First-principles data

At the DFT (PBEsol) level, Ac1 In1 Sr1 (space group #107) shows a net spin moment of 0.0 μB/atom. At the DFT (r2SCAN) level, Ba1 In4 (space group #139) shows a heat of formation of -0.5 eV/atom.